Calculated properties

Calculations on a neutral selenium monovacancy (V_Se) (site 3 of 3) in Na2Nb2SSe3 (P3m1) (vs. pure elements, 32 atoms/cell) with r²SCAN yield a formation energy of 4.0 eV.

Calculations on a neutral rhodium-on-gallium antisite defect (Rh_Ga) in Ga3Mg3Pd2Rh (P-62m) (vs. pure elements, 27 atoms/cell) with LDA (remark: doubtful: it includes the strain energy of another functional's geometry) yield a formation energy of 1.0 eV.